Computed values

Q: What does DFT-r2SCAN give for Cr2B (space group I4/mcm)?
A: The formation energy is -0.22 eV per atom.